formula	space group	system	functional	remark	result
surface reaction SiHI(ads) → SiI(ads) + H(ads) on C49-TiSi₂(021) with Si termination (lattice parameters a < c < b)	-	-	optB88-vdW//rev-vdW-DF2	the same calculation in rev-vdW-DF2 missed its lab check	reaction barrier measured from the adsorbed reactant 0.36 eV
P42/nmc tetragonal ZrO₂ containing 6.25% cerium on the metal sites	-	epitaxially strained to the (111) plane of the polar phase at -2% biaxial strain, in its own lowest-energy orientation, single Zr₃₀Ce₂O₆₄ SQS	r2SCAN	not checked against measurements; the tetragonal cell has distorted in this method	pseudocubic short-axis length 5.170 Å; b_pc (a_pc ≤ b_pc ≤ c_pc) 5.176 Å; length of the longest pseudocubic cell edge 5.306 Å
Al₃Nb	I4/mmm, tetragonal	interstitial H diffusion	PBEsol on rescaled r2SCAN geometries	not checked against measurements	migration energy E_m within the (001) plane excluding ZPE 0.54 eV; diffusion barrier in the (001) plane with r2SCAN zero-point correction 0.55 eV
reaction Rh(cod)* → Rh(cyclo[CH2CH2CHCHCH2CHCHCH])* + H* on Rh(211)	-	cod: 1,5-cyclooctadiene	r2SCAN+rVV10//rev-vdW-DF2	this method puts whole depositions too far uphill; the slab's lower magnetic state isn't used	reaction energy with each species adsorbed separately -0.33 eV
hydroxylated β-Ga2O3(010), with 5.8 terminal OH and 5.8 bridging OH per nm²	-	surface Ga atom (bonded to 5 O, and to N of the adsorbate; 1.7 Å below the adsorbate-free surface's top heavy atom) beside the adsorbed product of the step O-H* + Hf(NMe2)4 → O-Hf(NMe2)3* + HNMe2, coverage 0.73 per nm²	PBEsol ΔSCF on r2SCAN+rVV10 geometries	its lab check passed, but had no case like this; its calibration, in a metal, may not carry over; the product may have lower forms	Ga 2p3/2 BE (vs. E_vac of the adsorbate-free surface, one-point calibration to experiment) 1121.81 eV
the reaction Ir(EtCp)(cod)(g) + SiCl4(g) + 9/2 H2(g) → IrSi(s) + cyclo[C(CHCH3)CHCHCHCH](g) + 2 C2H4(g) + C2H2(g) + 2 CH4(g) + 4 HCl(g)	-	cod: 1,5-cyclooctadiene	ωB97M(2) with measured sublimation enthalpies and rev-vdW-DF2's formation energy of the solid	the same calculation in ωB97M-V missed its lab check	Δ_rH(298 K) 4.74 eV
P42/nmc tetragonal Hf₀.₅Zr₀.₅O₂ containing 6.25% cerium on the metal sites	-	epitaxially strained to the (111) plane of the polar phase at +1% biaxial strain, in its own lowest-energy orientation, single Hf₁₅Zr₁₅Ce₂O₆₄ SQS	HSE06 on r2SCAN+rVV10 geometries	not checked against measurements	computed band gap (counting any defect levels) 4.2 eV
the gas-phase dissociation MoO2Cl2(NHMe2)⁻ → MoOCl2(NHMe2) + O⁻	-	-	ωB97M-V//ωB97X-D3(BJ)	not checked against measurements; a ground state's spin is unsure	ΔE of dissociation at 0 K 6.16 eV
an isolated pair of neutral Nb and Ag atoms	-	lowest electronic state found, spin-unrestricted	scalar-relativistic r2SCAN	-	expectation value of the total spin-squared operator S² at r = 0.3 Å 0.00; expectation value of the total spin-squared operator S² at r = 0.35 Å 6.01; expectation value of the total spin-squared operator S² at r = 0.4 Å 0.00; expectation value of the total spin-squared operator S² at r = 0.45 Å 2.23; expectation value of the total spin-squared operator S² at r = 0.5 Å 12; expectation value of the total spin-squared operator S² at r = 0.6 Å 6.02
ZrO₂ (Pca2₁) doped with Si at 6.25% of the cation sublattice	-	(001) layer strained biaxially by -2%, random alloy modelled by a single Zr₃₀Si₂O₆₄ SQS, no domain walls, long axis as 1 and polarization direction as 3, fluorite taken as the nonpolar reference	PBEsol	not checked against measurements; functionals disagree widely	piezoelectric stress coefficient e33 -1.54 C/m²
*AlH₃F → *AlH₃ + *F on RuAl(100) (Al-terminated)	-	-	r2SCAN+rVV10//rev-vdW-DF2	the same calculation in rev-vdW-DF2 missed its lab check	reaction barrier measured from the adsorbed reactant 1.04 eV
Ta in place of Hf paired with N in place of O at the 180° domain wall on (010) in polar orthorhombic (Pca21) Hf0.5Zr0.5O2	-	with the tetragonal pattern kept and the polar layers in register, cations ordered in planes that alternate along c, charge 0, defect at (0, 0, 0) and (0.25, -0.25, 0.25) of the non-polar parent's cell, 3-fold O site, one defect per 53 Å² of wall	HSE06 on r2SCAN+rVV10 geometries	not checked against measurements; the wall slides freely from some places	binding energy of the defect to the domain wall, positive for attraction 0.133 eV
bare W(110)	-	C atom (in C8H22MoN4; bonded to 2 H and N, and to W of the surface) of reacted Mo(NMe2)4 (split into C8H22MoN4 (on W) and 2 × H (on W)), coverage 0.88 per nm²	RPBE ΔSCF on r2SCAN+rVV10 geometries	its lab check passed, but had no case like this; other products may be lower	C 1s BE (vs. E_F, one-point calibration to experiment) 283.79 eV
the gas-phase dissociation SiBr(OMe)2⁻ → Si(OMe)2 + Br⁻	-	-	ωB97M-V//ωB97X-D3(BJ)	not checked against measurements	ΔE of dissociation at 0 K 0.93 eV
cuprite (Cu₂O)	-	substitutional H impurity at the O site (H_O)	r2SCAN	-	shortest H–Cu separation, defect charge +1 1.62 Å; H off-site displacement, q = +1 0.00 Å; shortest H–Cu separation, defect charge 0 1.72 Å; H off-site displacement, q = 0 1.26 Å; shortest H–Cu separation, defect charge -1 1.78 Å; H off-site displacement, q = -1 1.45 Å
low quartz (SiO₂)	-	Mg–Al complex (Mg_Si–Al_Si), charge -1, atom: Mg with 4 O at 1.80 to 2.02 Å, part of the defect	PBEsol ΔSCF on r2SCAN geometries	such values missed their lab check, which had only other elements; the frozen core may make Mg's shifts 10 to 20% too large	Mg 2p core-level binding energy shift relative to substitutional Mg on the Si site in charge state -2 2.82 eV
amorphous In-Ga-Zn oxide (In:Ga:Zn = 1:3:2)	-	Zn atom (neighbours O at 1.84, 1.89 and 1.95 Å; nearest metal Ga at 2.91 Å; 2.4 Å from the defect) at an O vacancy (charge +2; the missing O was bonded to 1 Ga and 2 Zn; nearest metals Zn at 2.4 Å, Zn at 2.6 Å, Ga at 2.8 Å, Ga at 3.4 Å and Ga at 3.4 Å)	r2SCAN	such values missed their lab check; a learned potential made the glass	electric quadrupole interaction constant C_Q(⁶⁷Zn) 53.1 MHz; quadrupolar asymmetry 0.42
cleavage of the Si–N bond of the silicon nitride cluster model Si(NH₂)₃-NHSiH₃ by H₂SO₄ in aqueous solution	-	reactants plus 3 explicit H2O, preformed etchant complex conc. 1 M, associative mechanism	PBE0-D3(BJ)/SMD//B3LYP-D4	this method missed its lab check	Gibbs energy of the Si–O bond-forming transition state TS4 referenced to infinitely separated reactants at 25 °C -71.5 kJ/mol; ΔG(separated reactants → adduct Int4) at 25 °C -125.4 kJ/mol; relative free energy ΔG of the adduct IM5 at 25 °C (separated reactants taken as zero) -79.9 kJ/mol; G(Int6, adduct) − G(separated reactants) at 25 °C -89.7 kJ/mol; Gibbs energy of the seventh transition state relative to the separated reactants (Si-N breaks, 25 °C) -66.2 kJ/mol; Gibbs free energy of the product complex relative to the separated reactants at 25 °C -114.4 kJ/mol
reaction Mo(CO)₄(OH₂)(g) → Mo(CO)₄(g) + H₂O(g)	-	-	ωB97M-V//ωB97X-D3(BJ)	not checked against measurements	bond dissociation energy at 0 K 0.89 eV
superlattice of alternating (110) layers of rock-salt MgO and BeO	-	7 and 1 cation planes in turn, stress-free, space group Pm, pseudocubic axes a ≤ b	PBEsol on r2SCAN+rVV10 geometries	not checked against measurements	average magnesium Born charge along a 1.97 e; average Mg Born charge Z* parallel to b 1.97 e; mean magnesium Born dynamical charge along c 1.98 e; average beryllium Born charge along a 1.85 e; average Be Born charge Z* parallel to b 1.85 e; mean beryllium Born dynamical charge along c 1.73 e
amorphous In-Ga-Zn-O (In:Ga:Zn = 3:2:1)	-	O atom (bonded to 2 In and 1 Ga; 3.68 Å from the defect) at interstitial H (charge +1; as a hydroxyl; nearest metals In at 2.5 Å, In at 2.7 Å, In at 2.7 Å, In at 2.9 Å and Ga at 2.9 Å)	HSE06 on r2SCAN geometries	such values missed their lab check; a learned potential made the glass	C_Q(¹⁷O) 6.03 MHz
AlV₂C	P6₃/mmc, hexagonal	1/3[21̄1̄0](011̄0) slip, glide plane in the 0.83 Å interlayer gap	PBEsol on r2SCAN geometries	not checked against measurements	γ_usf with in-plane atomic positions held fixed and relaxation along the plane normal 3100 mJ/m²
P21/c phase of ZrO₂	-	epitaxially strained to the (111) plane of the polar phase at -3% biaxial strain, in its own lowest-energy orientation	r2SCAN+rVV10	-	ECN(Zr) 6.6; mean bond distance of Zr to its bonded neighbours 2.125 Å; ECN(O) 3.3; mean bond distance of O to its bonded neighbours 2.125 Å
tetragonal (P42/nmc) HfO2 with Zn on 9.38% of the cation sites and compensating vacancies on 4.69% of the O sites	-	stress-free, one quasi-random Hf29Zn3O61 cell	r2SCAN+rVV10	the tetragonal cell is distorted, and is tetragonal only on average	average transverse effective charge Z*_T of Zn 2.33 e; average transverse effective charge Z*_T of Hf 5.15 e; average transverse effective charge Z*_T of O -2.56 e
gas-phase reaction RhCl(PF3)2 + H2 → RhH(PF3)2 + HCl	-	-	ωB97M-V	not checked against measurements; the saddle lies below the separated products; oxidative addition wasn't searched	Δ‡H (one step, 298 K, from separated reactants) 13.3 kJ/mol; Gibbs free energy of activation at 298 K and 1 bar (one step, relative to separated reactants) 51 kJ/mol; Gibbs free energy of activation at 500 K and 1 bar (one step, relative to separated reactants) 78 kJ/mol; Gibbs free energy of activation at 700 K and 1 bar (one step, relative to separated reactants) 105 kJ/mol; entropy of activation at 298 K and 1 bar (elementary step, from separated reactants) -127 J/(mol K)
the reaction CH3C(C)C(CH)(CH3)O* + O* → CH3C(C)C(C)(CH3)O* + OH* on Ru(0001)	-	-	harmonic transition-state theory on r2SCAN+rVV10//rev-vdW-DF2	the same calculation in rev-vdW-DF2 missed its lab check on barriers	base-10 logarithm of the per-site forward rate constant in s⁻¹ at 200 °C and unit coverages -2.1; base-10 logarithm of the per-site forward rate constant in s⁻¹ at 300 °C and unit coverages 0.7; base-10 logarithm of the per-site forward rate constant in s⁻¹ at 400 °C and unit coverages 2.6; log10(k_rev/s⁻¹) at 300 °C, per site at unit coverages 3.2
gas-phase dissociation SnH3(OSiMe3) → SnH3 + OSiMe3	-	-	B2GP-PLYP-D3(BJ)//ωB97X-D3(BJ)	not checked against measurements	bond dissociation energy at 0 K 4.17 eV
Ru(CO)₄⁻ + NH₃ channel of dissociative attachment to Ru(CO)₄(NH₃) in the gas phase	-	-	ωB97M-V//ωB97X-D3(BJ)	not checked against measurements	thermochemical threshold at 0 K -0.81 eV
pair of neutral F and S atoms in vacuum	-	putative electronic ground state	scalar-relativistic r2SCAN	-	energy of the HOMO with the atoms 0.8 Å apart -3.55 eV; energy of the HOMO with the atoms 0.9 Å apart -3.60 eV; energy of the HOMO with the atoms 1 Å apart -3.83 eV; energy of the HOMO with the atoms 1.1 Å apart -4.17 eV; energy of the HOMO with the atoms 1.2 Å apart -4.58 eV; energy of the HOMO with the atoms 1.3 Å apart -5.00 eV
a-Al₂O₃ (7.2 OH/nm²)	-	reaction [C4H10O3P]* + Mo(PhEt)2 → [C4H10O3P]Mo(PhEt)* + PhEt (Mo(PhEt)2 = bis(ethylbenzene)molybdenum) at a full inhibitor layer of butylphosphonic acid (bound by BuPO3H2 + OH* → PC4H10O3* + H2O; 5.4 per nm²), less one molecule per cell,, at a gas pressure of 10 Pa, in a 1.11 nm² simulation cell	transition-state theory on HSE06-D3(BJ)//r2SCAN+rVV10	not checked against measurements; crowded by its periodic images; from a constrained structure, not a true saddle; one patch of a glass that a learned potential made; the products lie above the transition state; the reference layer relaxed to a lower form; the slab has a lower form; with estimated vibrations	activation energy of the reaction from the adsorbed state, from the local Arrhenius slope at 250 °C 2.56 eV; log10 of the forward rate constant from the adsorbed state (s⁻¹) at 250 °C -12.5
cubic diamond (C)	-	substitutional Ga atom (Ga_C)	HSE06	not checked against measurements	lowest stable defect charge state -1 e
TiN (100), bare	-	reaction [C6H13S]* + MoO2Cl2 → Cl* + [C6H13S]MoO2Cl at a full inhibitor layer of hexanethiol (bound by HexSH → C6H13S* + ½ H2; 5.6 per nm²), less one molecule per cell,, slab cell with a surface area of 1.78 nm²	optB88-vdW//r2SCAN+rVV10	not checked against measurements	E(separated products) − E(separated reactants) 0.41 eV